Computed values

Calculations on C20H17N3O3 (P1) (at 4 GPa) with HSE06+D3 (remark: doubtful) yield an orientationally averaged effective hole mass (harmonic average) of 2.754 m_e.